Calculated properties

According to transition-state theory on r²SCAN+rVV10, bis(cyclopentadienyl)cobalt adsorbed on a full inhibitor layer of acetic acid (bound by AcOH + OH* → C2H3O2* + H2O; 0.7 per nm²) on methylated amorphous SiO2 (a model of SiOCH), with 2.8 Si-CH3 and 1.4 OH per nm² (1.45 nm² cell, gas at 10 Pa) (remark: not checked against measurements; one patch of a glass that a learned potential made; the slab may have a lower form; with estimated vibrations) has a log10(equilibrium coverage) of the molecularly adsorbed species at 250 °C, as a fraction of sites and with reactions neglected of -7.4.
According to transition-state theory on rev-vdW-DF2//r²SCAN+rVV10, tetrakis(dimethylamido)molybdenum adsorbed on a full inhibitor layer of bis(dimethylamino)dimethylsilane (bound by SiMe2(NMe2)2 → SiC4H12N* + C2H6N*; 1.3 per nm²), less one molecule per cell, on clean W(110) (1.48 nm² cell, gas at 10 Pa) (remark: not checked against measurements; the inhibitors move aside, over an unknown barrier; with estimated vibrations) has a log10(equilibrium coverage) of the molecularly adsorbed species at 250 °C, as a fraction of sites and with reactions neglected of 0.0.
According to transition-state theory on r²SCAN+rVV10, HfCl4 adsorbed on a full inhibitor layer of butylamine (bound by BuNH2 + OH* → C4H10N* + H2O; 4.2 per nm²) on OH-terminated amorphous HfO2 (6.7 OH nm⁻²) (1.19 nm² cell, gas at 10 Pa) (remark: not checked against measurements; it binds more strongly between the inhibitors; one patch of a glass that a learned potential made; rates may be too high at low temperature; with estimated vibrations) has a log10(equilibrium coverage) of the molecularly adsorbed species at 250 °C, as a fraction of sites and with reactions neglected of -8.0.
At the transition-state theory on optB88-vdW//r²SCAN+rVV10 level, MoO2Cl2 adsorbed on a full inhibitor layer of butanethiol (bound by BuSH → C4H9S* + ½ H2; 5.7 per nm²), less one molecule per cell, on bare Ru(0001) (1.57 nm² cell, gas at 10 Pa) (remark: not checked against measurements; it binds more strongly between the inhibitors; the adsorbed precursor is ionized, so this holds only at about one per cell; with estimated vibrations) shows a log10(equilibrium coverage) of the molecularly adsorbed species at 400 °C, as a fraction of sites and with reactions neglected of -5.4.
At the transition-state theory on optB88-vdW//r²SCAN+rVV10 level, trimethylgallium adsorbed on a full inhibitor layer of aniline (bound by aniline + OH* → C6H6N* + H2O; 4.5 per nm²) on OH-terminated amorphous Al2O3 (7.2 OH nm⁻²) (1.11 nm² cell, gas at 10 Pa) (remark: not checked against measurements; one patch of a glass that a learned potential made; the slab has a lower form; with estimated vibrations) shows a log10(equilibrium coverage) of the molecularly adsorbed species at 250 °C, as a fraction of sites and with reactions neglected of -7.9.
At the transition-state theory on rev-vdW-DF2//r²SCAN+rVV10 level, bis(dimethylamino)dimethylsilane adsorbed on disordered RuO2 layer on Ru(0001), with 3.8 OH per nm² (a model of ruthenium's native oxide) (1.57 nm² cell, gas at 10 Pa) (remark: not checked against measurements; includes a change of the surface's moments; includes a rearrangement of the surface; its electronic state is in doubt; one patch of a glass that a learned potential made) shows a log10(equilibrium coverage) of the molecularly adsorbed species at 250 °C, as a fraction of sites and with reactions neglected of -4.7.
According to transition-state theory on HSE06-D3(BJ)//r²SCAN+rVV10, butanethiol adsorbed on Si(100)-(2×1), with one H on each dimer atom (1.18 nm² cell, gas at 10 Pa) (remark: not checked against measurements) has a log10(equilibrium coverage) of the molecularly adsorbed species at 250 °C, as a fraction of sites and with reactions neglected of -8.5.
According to transition-state theory on r²SCAN+rVV10, Co(CO)3(NO) adsorbed on clean Cu(111) (0.88 nm² cell, gas at 10 Pa) has a log10(equilibrium coverage) of the molecularly adsorbed species at 250 °C, as a fraction of sites and with reactions neglected of -3.7.
At the transition-state theory on r²SCAN+rVV10 level, HfCl4 adsorbed on a full inhibitor layer of butylphosphonic acid (bound by BuPO3H2 → PC4H10O3* + ½ H2; 5.6 per nm²) on TiN(100) (clean surface) (1.78 nm² cell, gas at 10 Pa) (remark: not checked against measurements; its electronic state is in doubt; with estimated vibrations) shows a log10(equilibrium coverage) of the molecularly adsorbed species at 250 °C, as a fraction of sites and with reactions neglected of -10.3.
At the transition-state theory on rev-vdW-DF2//r²SCAN+rVV10 level, bis(ethylcyclopentadienyl)ruthenium adsorbed on a full inhibitor layer of aniline (bound by aniline → C6H6N* + ½ H2; 2.0 per nm²), less one molecule per cell, on clean Co(0001) (1.47 nm² cell, gas at 10 Pa) (remark: not checked against measurements; with estimated vibrations) shows a log10(equilibrium coverage) of the molecularly adsorbed species at 250 °C, as a fraction of sites and with reactions neglected of -6.8.
At the transition-state theory on HSE06-D3(BJ)//r²SCAN+rVV10 level, bis(ethylcyclopentadienyl)ruthenium adsorbed on a full inhibitor layer of CF3COOH (bound by CF3COOH + NH2* → C2O2F3* + NH3; 3.4 per nm²) on a-Si3N4 with 4.3 NH2/nm² and 4.3 NH/nm² (1.16 nm² cell, gas at 10 Pa) (remark: not checked against measurements; one patch of a glass that a learned potential made; the slab has a lower form; with estimated vibrations) shows a log10(equilibrium coverage) of the molecularly adsorbed species at 250 °C, as a fraction of sites and with reactions neglected of -9.6.
According to transition-state theory on rev-vdW-DF2//r²SCAN+rVV10, MoO2Cl2 adsorbed on a full inhibitor layer of aniline (bound by aniline → C6H6N* + ½ H2; 2.6 per nm²), less one molecule per cell, on bare Mo(110) (1.54 nm² cell, gas at 10 Pa) (remark: not checked against measurements; with estimated vibrations) has a log10(equilibrium coverage) of the molecularly adsorbed species at 400 °C, as a fraction of sites and with reactions neglected of 0.0.
According to transition-state theory on r²SCAN+rVV10, H2 adsorbed on bare (001) face of TiSi2 in the C54 structure (Strukturbericht notation) (1.57 nm² cell, gas at 10 Pa) (remark: not checked against measurements; the slab has a lower form) has a log10(equilibrium coverage) of the molecularly adsorbed species at 250 °C, as a fraction of sites and with reactions neglected of -6.3.
At the transition-state theory on rev-vdW-DF2//r²SCAN+rVV10 level, MoOCl4 adsorbed on (3 NH2 + 1 NH3) per 4 top Al atoms on AlN(0001) (1.00 nm² cell, gas at 10 Pa) (remark: not checked against measurements; an electron probably moves on adsorption; the adsorbed molecule is an ion; the polar slab has an unscreened field) shows a log10(equilibrium coverage) of the molecularly adsorbed species at 250 °C, as a fraction of sites and with reactions neglected of -6.3.
At the transition-state theory on HSE06-D3(BJ)//r²SCAN+rVV10 level, HfCl4 adsorbed on OH-terminated amorphous Ta2O5 (4.7 OH nm⁻²) (1.27 nm² cell, gas at 10 Pa) (remark: not checked against measurements; one patch of a glass that a learned potential made; the slab has a lower form) shows a log10(equilibrium coverage) of the molecularly adsorbed species at 250 °C, as a fraction of sites and with reactions neglected of 0.0.
At the transition-state theory on optB88-vdW//r²SCAN+rVV10 level, H2 adsorbed on Cu2O(100) with 5.6 bridging OH per nm² (a model of copper's native oxide), carrying the product of O-H* + Ru(PhEt)(Et-chd) → O-Ru(PhEt)(Et-chd·H)* (1.43 nm² cell, gas at 10 Pa) (remark: not checked against measurements) shows a log10(equilibrium coverage) of the molecularly adsorbed species at 250 °C, as a fraction of sites and with reactions neglected of -6.8.
According to transition-state theory on HSE06-D3(BJ)//r²SCAN+rVV10, tricarbonyl(trimethylenemethane)ruthenium adsorbed on a full inhibitor layer of aniline (bound by aniline + OH* → C6H6N* + H2O; 2.7 per nm²), less one molecule per cell, on OH-terminated amorphous TiO2 (4.1 OH nm⁻²) (1.46 nm² cell, gas at 10 Pa) (remark: not checked against measurements; one patch of a glass that a learned potential made; with estimated vibrations) has a log10(equilibrium coverage) of the molecularly adsorbed species at 250 °C, as a fraction of sites and with reactions neglected of -6.3.